With r²SCAN, we obtain for the complex formed by interstitial Li and an As atom occupying a N lattice site in wurtzite GaN (space group P63mc, no. 186) (q = +1) a mean Bader charge per atom for 2 Ga atoms lying 1.9 Å from the defect center of 1.38 e, a mean Bader charge per atom for 2 N atoms lying 2.4 Å from the defect center of -1.65 e, a Bader charge of one Ga atom 2.6 Å from the defect center of 1.59 e, a mean Bader charge per atom for 2 N atoms lying 2.7 Å from the defect center of -1.61 e, a Bader charge of one Ga atom 2.9 Å from the defect center of 1.58 e and a Bader charge of one Ga atom 3.0 Å from the defect center of 1.42 e. Calculations on Ir at the Σ13 (510)[001] symmetric tilt grain boundary in bcc Mo (1 solute atom per 0.76 nm²) with RPBE (remark: the same calculation in r2SCAN missed its lab check) yield a minimum segregation energy over all sites, relative to a substitutional site in bulk Mo (negative if bound) of -0.94 eV. With r2SCAN+rVV10, we obtain for the reaction Si-O + CH3OH → Si-OCH3 + H-O of one molecule with one Si-O bond in low-k organosilicate glass (SiCOH) with a 1:1 CH3:Si ratio (Si22C22O33H66 supercell) (initial state with the molecule beside one typical 1.63 Å bond, which joins the target Si (neighbors: 3 O, 1 C) to the leaving O (neighbors: 2 Si, bond angle 148°)) (remark: the glass is a bond-switching model) an interatomic distance from the attacked Si center to the leaving-group O of 1.62 Å, a Si–O_mol distance at the attacked Si of 3.75 Å, a d(O_molecule–H_transferred) of 0.97 Å and an internuclear distance r from the migrating H to the leaving-group O of 3.81 Å. With CCSD(T)//ωB97X-D3(BJ), we obtain for gaseous RhO3 (name: rhodium trioxide) an AEA of 3.80 eV.